DFT results

| Crystal | Symmetry | System | Functional | Formation energy [eV/atom] |
|---|---|---|---|---|
| LaYCo2C2 | Cm | - | r2SCAN | 0.02 |
| La2Fe3RhGe4 | P-4m2 | - | r2SCAN | -0.56 |
| magnesium tungsten oxide Mg4W2O9 | C2/c, monoclinic | - | r2SCAN+U | -2.62 |
| iron aluminum germanide FeAl2Ge | Cmcm, orthorhombic | - | r2SCAN | -0.07 |
| ZrMo2N4 | P-31m | - | r2SCAN | -1.02 |
| Ge3MoN4 | P-6m2, hexagonal | - | r2SCAN | -0.15 |
| gallium chromium oxide Ga2CrO5 | P6_3/mmc, hexagonal | - | r2SCAN+U | -1.92 |
| strontium yttrium beryllium oxide SrY2BeO5 | Pnma, orthorhombic | no spin | r2SCAN | -3.34 |